Computed values

| formula | symmetry | theory | result |
|---|---|---|---|
| Cs3F5Mg | I4/mcm | r²SCAN | electron DOS effective mass 0.48 m_e; N_c at 300 K 8.5e+18 cm^-3; CB1–CB2 separation 1.32 eV; valence-band hole effective mass 2.9 m_e; hole DOS effective mass 16 m_e; N_v at 300 K 1.6e+21 cm^-3 |
| IrNpO6Pb | P-31c | r²SCAN | electron DOS effective mass 5.6 m_e; N_c at 300 K 3.4e+20 cm^-3; CB1–CB2 separation within the CBM spin channel 0.00 eV; valence-band hole effective mass 5.7 m_e; hole DOS effective mass 8.9 m_e; N_v at 300 K 6.7e+20 cm^-3 |
| BiCdK2SbSr | Pmc21 | r²SCAN+rVV10 | electron DOS effective mass 0.082 m_e; N_c at 300 K 5.9e+17 cm^-3; CB1–CB2 separation 0.99 eV; valence-band hole effective mass 0.52 m_e; hole DOS effective mass 0.87 m_e; N_v at 300 K 2e+19 cm^-3 |
| F5FeK2 | Pnma | r²SCAN+U | electron DOS effective mass 28 m_e; N_c at 300 K 3.7e+21 cm^-3; CB1–CB2 separation within the CBM spin channel 0.00 eV; valence-band hole effective mass 41 m_e; hole DOS effective mass 27 m_e; N_v at 300 K 3.6e+21 cm^-3 |
| AuBaSbTe3 | P21/m | r²SCAN+rVV10 | electron DOS effective mass 0.52 m_e; N_c at 300 K 9.4e+18 cm^-3; CB1–CB2 separation 0.31 eV; valence-band hole effective mass 0.80 m_e; hole DOS effective mass 2.5 m_e; N_v at 300 K 9.7e+19 cm^-3 |
| CsCuPo | C2/m | r²SCAN+rVV10 | electron DOS effective mass 0.17 m_e; N_c at 300 K 1.7e+18 cm^-3; CB1–CB2 separation 0.43 eV; valence-band hole effective mass 0.40 m_e; hole DOS effective mass 1.3 m_e; N_v at 300 K 3.7e+19 cm^-3 |
| Tl3PbZn2F9 | P-3m1 | r²SCAN | electron DOS effective mass 2.4 m_e; N_c at 300 K 9.3e+19 cm^-3; CB1–CB2 separation 0.00 eV; valence-band hole effective mass 1.3 m_e; hole DOS effective mass 2.0 m_e; N_v at 300 K 7.1e+19 cm^-3 |
| FOV | Pnma | r²SCAN+U | electron DOS effective mass 2.6 m_e; N_c at 300 K 1e+20 cm^-3; CB1–CB2 separation within the CBM spin channel 0.44 eV; energy of the opposite-spin conduction band minimum above the CBM 1.29 eV; valence-band hole effective mass 5.1 m_e; hole DOS effective mass 5.2 m_e |
| I6PuRbSn | P312 | r²SCAN+rVV10 | electron DOS effective mass 17 m_e; N_c at 300 K 1.7e+21 cm^-3; CB1–CB2 separation within the CBM spin channel 0.00 eV; energy of the opposite-spin conduction band minimum above the CBM 1.69 eV; hole DOS effective mass 17 m_e; N_v at 300 K 1.8e+21 cm^-3 |
| AsSbSnSr2 | P21/m | r²SCAN+rVV10 | electron DOS effective mass 0.29 m_e; N_c at 300 K 3.9e+18 cm^-3; CB1–CB2 separation 0.63 eV; valence-band hole effective mass 1.8 m_e; hole DOS effective mass 3.1 m_e; N_v at 300 K 1.4e+20 cm^-3 |
| Cl2CsHgNO3 | P63/mmc | r²SCAN | electron DOS effective mass 1.2 m_e; N_c at 300 K 3.1e+19 cm^-3; CB1–CB2 separation 0.18 eV; hole DOS effective mass 27 m_e; N_v at 300 K 3.6e+21 cm^-3; valence-band separation E_v1 − E_v2 0.00 eV |
| CeS6Sb2Tl2 | C2/m | r²SCAN+rVV10 | electron DOS effective mass 33 m_e; N_c at 300 K 4.7e+21 cm^-3; CB1–CB2 separation 0.09 eV; valence-band hole effective mass 1.1 m_e; hole DOS effective mass 3.4 m_e; N_v at 300 K 1.6e+20 cm^-3 |
| CrCu6O8 | Pm-3 | r²SCAN+U | electron DOS effective mass 1.4 m_e; N_c at 300 K 4e+19 cm^-3; CB1–CB2 separation within the CBM spin channel 0.52 eV; valence-band hole effective mass 2.1 m_e; hole DOS effective mass 4.2 m_e; N_v at 300 K 2.1e+20 cm^-3 |
| Y2Ge2O7 | P-1 | r²SCAN | electron DOS effective mass 0.48 m_e; N_c at 300 K 8.4e+18 cm^-3; CB1–CB2 separation 1.16 eV; valence-band hole effective mass 11 m_e; hole DOS effective mass 9.1 m_e; N_v at 300 K 6.8e+20 cm^-3 |
| BeF3Fr | Pnma | r²SCAN | electron DOS effective mass 0.46 m_e; N_c at 300 K 7.8e+18 cm^-3; CB1–CB2 separation 1.09 eV; valence-band hole effective mass 6.4 m_e; hole DOS effective mass 11 m_e; N_v at 300 K 9.3e+20 cm^-3 |
| C4H4BrCu3N6 | P-1 | r²SCAN+rVV10 | electron DOS effective mass 3.4 m_e; N_c at 300 K 1.6e+20 cm^-3; CB1–CB2 separation 0.06 eV; valence-band hole effective mass 24 m_e; hole DOS effective mass 8.5 m_e; N_v at 300 K 6.2e+20 cm^-3 |
| AcBrHI | R3m | r²SCAN+rVV10 | electron DOS effective mass 0.70 m_e; N_c at 300 K 1.5e+19 cm^-3; CB1–CB2 separation 0.44 eV; valence-band hole effective mass 1.8 m_e; hole DOS effective mass 6.7 m_e; N_v at 300 K 4.3e+20 cm^-3 |
| Na5TiCl8 | Cmmm | r²SCAN+U+rVV10 | electron DOS effective mass 4.7 m_e; N_c at 300 K 2.6e+20 cm^-3; CB1–CB2 separation within the CBM spin channel 0.00 eV; energy of the opposite-spin conduction band minimum above the CBM 0.66 eV; valence-band hole effective mass 11 m_e; hole DOS effective mass 6.5 m_e |
| S4Ta | C2/c | r²SCAN+rVV10 | electron DOS effective mass 1.1 m_e; N_c at 300 K 3.1e+19 cm^-3; CB1–CB2 separation 0.26 eV; valence-band hole effective mass 0.73 m_e; hole DOS effective mass 2.7 m_e; N_v at 300 K 1.1e+20 cm^-3 |
| O6PbSnW | P-31c | r²SCAN | electron DOS effective mass 0.76 m_e; N_c at 300 K 1.7e+19 cm^-3; CB1–CB2 separation 0.02 eV; valence-band hole effective mass 0.71 m_e; hole DOS effective mass 0.70 m_e; N_v at 300 K 1.5e+19 cm^-3 |
| C4H2Cl2N2 | P21/c | r²SCAN+rVV10 | electron DOS effective mass 6.7 m_e; N_c at 300 K 4.3e+20 cm^-3; CB1–CB2 separation 0.00 eV; valence-band hole effective mass 10 m_e; hole DOS effective mass 11 m_e; N_v at 300 K 9.7e+20 cm^-3 |
| CdNa2Te2 | Ibam | r²SCAN+rVV10 | electron DOS effective mass 0.20 m_e; N_c at 300 K 2.3e+18 cm^-3; CB1–CB2 separation 0.48 eV; valence-band hole effective mass 0.72 m_e; hole DOS effective mass 1.1 m_e; N_v at 300 K 2.8e+19 cm^-3 |
| Rb2SnTe6U2 | C2/m | r²SCAN+rVV10 | electron DOS effective mass 8.8 m_e; N_c at 300 K 6.5e+20 cm^-3; CB1–CB2 separation within the CBM spin channel 0.00 eV; valence-band hole effective mass 12 m_e; hole DOS effective mass 12 m_e; N_v at 300 K 1e+21 cm^-3 |
| Al2Cl8GaRb | R-3 | r²SCAN+rVV10 | electron DOS effective mass 0.73 m_e; N_c at 300 K 1.6e+19 cm^-3; CB1–CB2 separation 0.42 eV; valence-band hole effective mass 6.6 m_e; hole DOS effective mass 14 m_e; N_v at 300 K 1.3e+21 cm^-3 |